Computed values

CaSeO3 in P21/c, No. 14 / r2SCAN+rVV10 / hole effective mass at 15° from the normal to the bc plane 1.4 mₑ / effective hole mass along a direction tilted 15° from the c axis 2.6 mₑ / effective mass of holes in the b direction 3.2 mₑ
AgSnO(PO4) in C2/c, No. 15 / r2SCAN meta-GGA / effective mass of holes in the b direction 3.2 mₑ / valence-band hole effective mass at an angle of 11° to the reciprocal axis c* 6.1 mₑ / m_h* (11° from a) 7.5 mₑ
Tl3Ce2NdS6 in C2/m, No. 12 / r2SCAN+rVV10 / a-axis hole effective mass 36 mₑ / effective mass of holes in the b direction 36 mₑ
LiAgP2 in Cc, No. 9 / r2SCAN meta-GGA / effective hole mass along a direction tilted 20° from the c axis 0.30 mₑ / effective mass of holes in the b direction 1.1 mₑ / hole effective mass at 20° from the normal to the bc plane 3.5 mₑ
Rb2LaGaO4 in I-4 / r2SCAN meta-GGA / in-plane (ab) hole effective mass 4.6 mₑ / m_h* (∥ c) 17 mₑ
CuGaSiSe4 in I-4, No. 82 / r2SCAN meta-GGA / in-plane (ab) hole effective mass 1.2 mₑ / m_h* (∥ c) 1.2 mₑ
Li3CuH4 in Pmn21, No. 31 / r2SCAN meta-GGA / m_h* (∥ c) 0.55 mₑ / effective mass of holes in the b direction 2.2 mₑ / a-axis hole effective mass 3.3 mₑ
C6H10N2S2 in C2/c, No. 15 / r2SCAN+rVV10 / m_h* (∥ c) 3.4 mₑ / effective mass of holes in the b direction 7.7 mₑ
CuCdCl4·4H2O in P-1, No. 2 / r2SCAN+rVV10 / a-axis hole effective mass 1.3 mₑ
Ba3InRhO6 in R-3c, No. 167 / r2SCAN meta-GGA / in-plane (ab) hole effective mass 13 mₑ / m_h* (∥ c) 1.6 mₑ
Sr10Cu5WMo4O30 in C2/m, No. 12 / r2SCAN meta-GGA / effective mass of holes in the b direction 0.69 mₑ / a-axis hole effective mass 7.1 mₑ / out-of-plane hole effective mass (⊥ ab) 8.4 mₑ
Ca2LaTaN4 in Pmn21, No. 31 / r2SCAN meta-GGA / a-axis hole effective mass 1.1 mₑ / m_h* (∥ c) 2.7 mₑ / effective mass of holes in the b direction 30 mₑ
MnS2 in C2/m, No. 12 / r2SCAN+rVV10 / effective hole mass along a direction tilted 2° from the c axis 0.29 mₑ / effective mass of holes in the b direction 0.58 mₑ / hole effective mass at 2° from the normal to the bc plane 5.6 mₑ
Ti2Se9 in P-1, No. 2 / r2SCAN+rVV10 / m_h* (21° from a) 1.0 mₑ / effective hole mass 21° away from the [111] direction 2.3 mₑ / effective hole mass 20° away from the [01−1] direction 6.2 mₑ
CaF2 in P42/mnm, No. 136 / r2SCAN meta-GGA / in-plane (ab) hole effective mass 5.4 mₑ / m_h* (∥ c) 4.8 mₑ
Cs2W3O9(TeO3) in P63, No. 173 / r2SCAN meta-GGA / in-plane (ab) hole effective mass 16 mₑ / m_h* (∥ c) 4.3 mₑ